Simulation summary

Formula & Space group & Case & Functional & Remark & Result & lab value \\
\hline
WCu$_{4}$Al$_{3}$ (110) surface & P4/mmm, tetragonal & 9.7 Å film & HSEsol & doubtful: it includes the strain energy of another functional's geometry & specific surface energy 1.47 J m⁻² & - \\
V$_{4}$Rh$_{5}$ (110) surface & I4/mmm, tetragonal & 11.3 Å film & r²SCAN+D3(BJ) & - & magnetization M 0.47 μ_B/atom & - \\
NbTi$_{3}$O$_{8}$ & C2/m, monoclinic & neutral Ti vacancy defect (VTi) (site 2 of 2), 36-atom cell & r²SCAN+rVV10 & - & density of electronic states g(E) within roughly 0.4 eV on either side of the Fermi level 0.264 states/eV per atom & - \\
ordered GaAs$_{0.5}$Sb$_{0.5}$ & P1, triclinic & In atom occupying a Ga lattice site (InGa) (site 8 of 8), 1 in 16 & DFT (r2SCAN) & - & lattice parameter a 4.197 Å; cell parameter along the b axis 7.257 Å; lattice parameter c 14.51 Å; doped-site bond distance d$_{avg}$, averaged over the 4 nearest neighbours 2.689 Å; ΔV/V (per-atom volumes) 1.402 % & - \\
K2NiF4-type Ca$_{2}$SiO$_{4}$ & I4/mmm, tetragonal & Sn atom occupying a Si lattice site (SnSi), 1 in 9 & hybrid DFT (HSE06) & - & energy of substitution 4.90 eV & - \\
Bi$_{2}$TiO$_{5}$ & Cmc2$_{1}$, orthorhombic & S atom occupying an O lattice site (SO) (1-fold site), 1 in 20 & hybrid DFT (HSE06) & - & lattice parameter a 16.43 Å; cell parameter along the b axis 5.688 Å; lattice parameter c 5.689 Å; average distance from the dopant site to its nearest neighbor 2.246 Å; ΔV/V (per-atom volumes) 3.576 % & - \\
Ca$_{4}$MgAg$_{5}$ & P4/mmm, tetragonal & Sc atom occupying a Ca lattice site (ScCa) (8-fold site), 1 in 16 & r²SCAN+SOC & doubtful: it includes the strain energy of another functional's geometry & energy of substitution 0.11 eV & - \\
NbOBr$_{2}$ & - & vanadium atom occupying a Nb lattice site in a sheet, 1 in 8 & hybrid DFT (HSE06) & - & computed largest gap near E$_{F}$ 1.982 eV; computed E$_{LUMO}$ − E$_{HOMO}$ 1.982 eV & - \\
LaYCu$_{2}$ (110) surface & Fm$\bar{3}$m, cubic & 12.4 Å film & MS-B86bl & - & vacuum work function 2.74 eV & - \\
Li$_{6}$Ba$_{4}$TaNbN$_{8}$ & C2, monoclinic & - & DFT-LDA & doubtful: it includes the strain energy of another functional's geometry & Li$_{3}$Ba$_{2}$TaN$_{4}$–Li$_{3}$Ba$_{2}$NbN$_{4}$ mixing energy (C2/c endmembers as reference) 0.084 meV atom⁻¹ & - \\
Mg$_{2}$Sn$_{2}$GeO$_{8}$ (100) surface & C2/m, monoclinic & 10.0 Å film & DFT (PBEsol) & - & specific surface energy 0.74 J m⁻² & - \\
CaSb$_{7}$Te$_{6}$ & Cm, monoclinic & middle pair & DFT (PBEsol) & doubtful & pair interaction energy (negative = attractive) 1.705 eV & - \\
alpha-cristobalite SiO$_{2}$ & P4$_{1}$2$_{1}$2, tetragonal & C atom occupying an O lattice site (CO), 6.25% C & DFT (r2SCAN) & - & net magnetic moment of the simulation cell (spin only) 2 Bohr magnetons; largest atomic spin magnetic moment 1.048 Bohr magnetons & - \\
Ca$_{4}$Pd$_{3}$PtIn$_{2}$ & P1, triclinic & - & DFT (PBEsol) & - & computed energy band gap 0.00 eV & - \\
BiNbO$_{4}$ (101) surface & I4$_{1}$/a, tetragonal & 9.6 Å film & HSE12 & - & computed energy band gap 4.75 eV & bulk BiNbO4 (phase not stated): band gap = 3.5 eV \\
BaSr8MgLa2 & Imm2 & - & r²SCAN+SOC & - & density of electronic states g(E) within roughly 0.4 eV on either side of the Fermi level 1.527 states/eV per atom & - \\
TaIr & I4$_{1}$/amd, tetragonal & - & hybrid DFT (HSE06) & - & density of electronic states g(E) within roughly 0.4 eV on either side of the Fermi level 0.379 states/eV per atom & - \\
Ba$_{2}$MgAu & - & thin (110)-oriented layer, about 8 Å thick (on the ordered crystal's own axes) & rev-vdW-DF2 & - & computed energy band gap 0.00 eV & - \\
Sc$_{5}$Cu$_{4}$Al & P4/mmm, tetragonal & - & PET-MAD-S 1.6 (machine-learned potential) & - & volume per atom 17.5 Å³ per atom & - \\
Mg$_{2}$Ge & P31m, trigonal & Zn atom occupying a Mg lattice site (ZnMg) (4-fold site), 1 in 18 & r²SCAN+rVV10 & doubtful: it includes the strain energy of another functional's geometry & energy of substitution 0.41 eV & - \\
NbSe$_{5}$ & Cmcm, orthorhombic & nanosheet, 2 layers & HSE06+D3(BJ) & doubtful & vacuum work function 4.33 eV & - \\
Ni2GaS3 & Cc & neutral S-on-Ni antisite (site 1 of 2), 36-atom cell, from the pure elements & hybrid DFT (HSE06) & doubtful: it includes the strain energy of another functional's geometry & energy of formation 1.25 eV & - \\
MgV$_{2}$O$_{4}$ & I4$_{1}$/amd, tetragonal & Na atom occupying a Mg lattice site ($\mathrm{Na_{Mg}}$), 1 in 4 & r²SCAN+D3(BJ)-ATM & not the ground state & density of electronic states g(E) within roughly 0.4 eV on either side of the Fermi level 0.449 states/eV per atom; spin polarisation near the Fermi level 99.62 %; net magnetic moment of the simulation cell (spin only) 15 Bohr magnetons; largest atomic spin magnetic moment 1.534 Bohr magnetons & - \\
Y$_{5}$SnTe$_{4}$ & I4/m, tetragonal & neutral Y vacancy defect (VY) (next to 1 Sn and 5 Te), 30-atom cell & hybrid DFT (HSE06) & - & density of electronic states g(E) within roughly 0.4 eV on either side of the Fermi level 0.330 states/eV per atom & - \\
In$_{3}$Ga$_{2}$PSb$_{4}$ (11$\bar{2}$0) surface & R3m, rhombohedral & 6.6 Å film & hybrid DFT (HSE06) & - & CBM depth below vacuum 4.35 eV & - \\
AuCu$_{2}$InSn$_{4}$ (10$\bar{1}$0) surface & P$\bar{3}$m1, trigonal & 11.3 Å film & HSE03 & - & vacuum work function 4.13 eV & - \\
ordered Sc$_{0.5}$In$_{0.5}$N & C2/c, monoclinic & neutral N interstitial ($\mathrm{N_{i}}$), 32-atom cell & DFT (r2SCAN) & - & net magnetic moment of the simulation cell (spin only) 1 Bohr magnetons; largest atomic spin magnetic moment 0.195 Bohr magnetons & - \\
MoAs$_{2}$ (010) surface & C2/m, monoclinic & 9.8 Å film & DFT (r2SCAN) & - & avg. NN distance r$_{NN}$ 2.541 Å; geometric slab thickness excluding atomic radii 8.597 Å; separation of the closest pair of atoms 2.461 Å & - \\
Sr2CaLaIr & P4/mmm & Au substituting for Ir, 1 in 6 & DFT (r2SCAN) & - & energy of substitution -0.49 eV & - \\
Sr$_{3}$Mg$_{2}$Al$_{4}$ (110) surface & C2/m, monoclinic & 8.8 Å film & PET-OMat-S (machine-learned potential) & - & specific surface energy 0.45 J m⁻² & - \\
La$_{2}$PdNiCu & P2$_{1}$/m, monoclinic & - & PET-OMat-S (machine-learned potential) & - & volume per atom 21.8 Å³ per atom & - \\
TaCu$_{2}$Al & P4mm, tetragonal & neutral Al vacancy defect (VAl), 32-atom cell & DFT (r2SCAN) & - & density of electronic states g(E) within roughly 0.4 eV on either side of the Fermi level 0.446 states/eV per atom & - \\